{"formula": "ordered In0.8Al0.2N", "sg": "Cm", "case": "-1.5% biaxial strain in the (001) plane", "xc": "PBEsol", "strain-induced change in total energy [meV atom⁻¹]": 4.339, "average in-plane normal stress (+ tensile, − compressive) [GPa]": -3.155}